Simulation summary

Calculations on Ni3Al in Fm-3m with optPBE-vdW (remark: without LO-TO splitting) yield a maximum zone-center phonon frequency (no LO-TO splitting) of 309 cm^-1.
With HSE, we obtain for AgTaW$_{2}$Mo$_{4}$ in #123 an electronic density of states near the Fermi level (within about 0.2 eV) of 0.497 states/eV per atom.
With sX-LDA, we obtain for Sc$_{2}$O$_{2}$S in #164 ((0001)-plane biaxial strain: +1.5%) a theoretical energy gap of 3.0 eV.
With SevenNet-l3i5 (machine-learned potential), we obtain for Nb$_{2}$Mo in #123 a Γ-point frequency of the computational cell's topmost phonon branch of 205.5 cm^-1.
Calculations on PdAuO$_{2}$ in #12 with SG4 yield an electronic density of states near the Fermi level (within about 0.2 eV) of 0.285 states/eV per atom.
With WC, we obtain for WGe2 in I4/mmm (+1.5% uniaxial strain along [100], other dimensions held) an electronic density of states near the Fermi level (within about 0.2 eV) of 0.282 states/eV per atom and a ⟨v$_{F}$⟩ of 4.395 10⁵ m/s.
Calculations on K$_{2}$HgSiS$_{2}$Se$_{2}$ in #5 with PET-OMAD-S+D3(BJ) (machine-learned potential) yield an E$_{form}$ of -0.9 eV per atom.
Calculations on WO2Cl2 in Pmc21 with r²SCAN+rVV10 (remark: doubtful) yield a shortest W nearest-neighbour distance of 1.753 Å and a longest center-to-vertex distance in the W coordination polyhedron of 1.769 Å.
With r²SCAN, we obtain for K2NaLiTe2 in P-4m2 an atomic volume of 33 Å³/atom.
With HSEsol, we obtain for CoPd$_{5}$ in #189 an electronic density of states near the Fermi level (within about 0.2 eV) of 0.513 states/eV per atom, a spin polarisation near the Fermi level of -56.23 % and a maximum atom-resolved spin moment of 2.580 μ_B.
With GGA-PBEsol, we obtain for LuAgSSe in #166 ((11$\bar{2}$0)-plane biaxial strain: +1.5%) an ε(0) of 23.
Calculations on PbCd$_{3}$Se$_{3}$S in #8 with GGA-PBEsol yield a bulk modulus of 41 GPa.
With B1WC, we obtain for PdTl$_{2}$F$_{6}$ in #225 a theoretical energy gap of 3.2 eV.
Calculations on Ga$_{3}$P$_{2}$Sb in #119 (external pressure of 6 GPa) with r²SCAN yield a unit-cell parameter a of 3.922 Å, a lattice parameter c of 16.63 Å, a ρ$_{calc}$ of 5.099 g/cc, an average nearest-neighbor distance of 2.372 Å, a shortest Sb nearest-neighbour distance of 2.530 Å and a longest center-to-vertex distance in the Sb coordination polyhedron of 2.530 Å.
Calculations on V4PdPt in P2/m with r²SCAN yield an electronic density of states near the Fermi level (within about 0.4 eV) of 0.997 states/eV per atom and a Γ-point frequency of the computational cell's topmost phonon branch of 306.1 cm^-1.
With PET-MAD-S 1.6 (machine-learned potential), we obtain for NaLiSe in #131 a bulk modulus of 29 GPa.